{"compound": "InP", "space_group": "F4̄3m", "system": "Cu interstitial at the (111) intrinsic stacking fault, charge state +1, relative to its most stable bulk site on the lower-energy side of the polar fault", "method": "r²SCAN (VASP)", "remark": "not checked against measurements; uncertain by about 0.005 eV from the potential step across the fault", "site energy at 0.4 Å from the fault center toward the anion face, next to 3 P [eV]": -0.008, "site energy at 1.7 Å from the fault center toward the anion face, next to 3 P [eV]": 0.103, "site energy at 1.8 Å from the fault center toward the cation face, next to 3 P [eV]": 0.094, "site energy at 3.0 Å from the fault center toward the cation face, next to 3 P [eV]": -0.006, "site energy at 4.0 Å from the fault center toward the anion face, next to 3 P [eV]": 0.026, "site energy at 4.7 Å from the fault center toward the anion face, next to 4 P [eV]": 0.035}
{"compound": "isolated neutral Fe–Sn diatomic system", "system": "different orbitals for different spins, lowest state found", "method": "scalar-relativistic CCSD(T)", "remark": "unlike r2SCAN's", "number of excess majority-spin electrons at a distance of 1.4 Å": 0.00}
{"compound": "zinc blende Ge₀.₅Si₀.₅", "system": "niobium incorporated on the germanium sublattice (NbGe), ordered model, q = +1, Nb relaxed off-site, without phonon–carrier scattering, n_def = 1×10²⁰ cm⁻³, T = 300 K, BTE-RTA", "method": "HSE06 (partly with r²SCAN force constants) + T-matrix and Boltzmann transport", "remark": "the same calculation in r2SCAN missed its lab check on dopants that give free carriers; from a small supercell, whose images affect the defect strongly; the real, disordered material conducts heat much less well", "vibrational frequency below which modes carry 50% of the phonon heat flux [THz]": 1.4, "phonon mean free path at 50% cumulative thermal conductivity [nm]": 1000}
{"compound": "Cu", "space_group": "Fm3̄m", "system": "substitutional Cl on the Cu site at the maximum of the generalized stacking fault energy (GSFE) curve for 1/2[11̄0] slip on the (110) plane", "method": "PBEsol on r²SCAN geometries", "remark": "not checked against measurements", "segregation energy at the site closest to the fault plane (negative = bound) [eV]": -0.699}
{"compound": "amorphous InGaZnO₄ cooled from the melt at 3 K/ps", "system": "O atom (bonded to 1 In and 3 Zn; 3.18 Å from the defect) at interstitial H (charge +1; as a hydroxyl; nearest metals Zn at 2.3 Å, In at 2.7 Å, In at 2.7 Å, In at 2.8 Å and Zn at 3.0 Å)", "method": "LAK on r²SCAN geometries", "remark": "such values missed their lab check; a learned potential made the glass", "¹⁷O quadrupole coupling constant (C_Q) [MHz]": -2.51}
{"compound": "polar orthorhombic (Pca21) Hf0.5Zr0.5O2 with Ge on 6.25% of the cation sites", "system": "(111) film at +1% biaxial strain, one quasi-random Hf15Zr15Ge2O64 cell, uniform polarization reversal with oxygen crossing the cation planes, through Pbcm", "method": "r²SCAN+rVV10", "mean anion–cation relative displacement [angstrom]": 0.817, "mean effective charge of an anion over its switching displacement [e]": -2.04}
{"compound": "dried amorphous SiO2, with strained, exposed Si and 1.4 free OH per nm²", "system": "reaction [C4H9S]* + MoO2Cl2 → Cl* + [C4H9S]MoO2Cl at a full inhibitor layer of butanethiol (bound by BuSH → C4H9S* + H*; 0.7 per nm²), 1.45 nm² cell, gas at 10 Pa", "method": "transition-state theory on ωB97M-V//r²SCAN+rVV10", "remark": "not checked against measurements; one patch of a glass that a learned potential made; the slab has a lower form; with estimated vibrations", "Arrhenius Ea of the reaction from the adsorbed state at 400 °C [eV]": 1.10, "common logarithm of the forward reaction rate coefficient (per second, from the adsorbed state) at 400 °C": 3.6, "log10 kr (reverse reaction, kr in s⁻¹) at 400 °C": 5.5, "log10 γ (γ = reaction probability per collision) at 400 °C": -8.4}
{"compound": "NiAl (CsCl prototype), Σ5 (310)[001] symmetric tilt GB, Ti on Ni site", "system": "solute concentration at the boundary of 1 atom/0.78 nm²", "method": "GGA-PBEsol", "remark": "not checked against measurements", "solute-induced change in the work of separation per solute atom in the Rice-Wang model, solute staying where cleavage leaves it (negative = embrittling) [eV]": 0.36}